Calculated properties

MoNiAu2 (P4mm), neutral Mo vacancy, 32-atom cell by hybrid DFT (HSE06) → electronic density of states near the Fermi level (within about 0.4 eV) 0.507 states/eV per atom
La8GeSe4S3 (R-3m) by DFT (LDA) → electronic density of states near the Fermi level (within about 0.4 eV) 0.400 states/eV per atom, shear modulus (VRH average) 41.69 GPa, E$_{Hill}$ 107.2 GPa, elastic constant C$_{11}$ 137.2 GPa, elastic constant C$_{12}$ 44.83 GPa, elastic constant C$_{13}$ 68.55 GPa